HSE06 (relaxed in HSE06) run on F on O's site in amorphous InGaZnO4 of low density (5.24 g/cm³), at an O site originally bonded to Ga at 1.87 Å, In at 2.11 Å, In at 2.15 Å (remark: a learned potential made the glass; not checked against measurements; one site in one model) finished: Ec − ε(+/-) = -0.58 eV
HSE06-D3(BJ)//r2SCAN+rVV10 with a ωB97M-V cluster correction run on otherwise H-covered Ge(001)-2×1, reaction C2H4(g) → C2H4* (addition to dangling bonds; one C atom bonds to each site) at the two atoms of one dimer (bare Ge and bare Ge), 2.56 nm² cell (remark: not checked against measurements) finished: reactant adsorption energy (negative if bound) = -0.67 eV, energy of the product relative to the separated reactants = -1.52 eV